Computed values

With HSE06, we obtain for Se6Te2Ti3Zr (P3m1, No. 156) (remark: doubtful: it includes the strain energy of another functional's geometry) an enthalpy of formation of -1.23 eV atom⁻¹.